Compound; Case; Method; Remark; Infrared intensity (per cell, summed over both in-plane directions) [km/mol]
amorphous SiO2 with 4.1 OH per nm²; "band of the O-H stretch of hydrogen-bonded OH bonded to Si (the higher in wavenumber of 2 such; one mode per cell) at the reacting site before the step O-H* + SiMe3(OMe) → O-SiMe2(OMe)* + CH4, 1.5 nm² cell"; PBEsol; "not checked against measurements; one small patch, and a learned potential made the glass; rough, from few k-points"; 420